Compound  Space group  Functional  CIELAB lightness  CIELAB red-green coordinate a*  Color parameter b*  C*
AlGaMg  #216  r²SCAN  83  -2  -11  12